Computed values

r2SCAN meta-GGA run on SnSSe, neutral S-on-Sn antisite defect (S_Sn) (next to 2 S and 4 Se) in a sheet, supercell size: 36 atoms, reference: pure elements (remark: doubtful: it includes the strain energy of another functional's geometry) finished: E_form = 2.95 eV
TPSS run on (11-20) InGaZnO₄ surface (space group R3m, #160), slab thickness = 6.6 Å finished: conduction band minimum below the vacuum level = 4.54 eV
DFT (PBE) run on CoCuO₄ (space group Cmmm, #65) (remark: doubtful) finished: volume = 9.8 Å³ per atom
DFT (PBEsol) run on In₃GaPAs₃ (space group Pmm2, #25) finished: formation energy from the elements = -0.22 eV per atom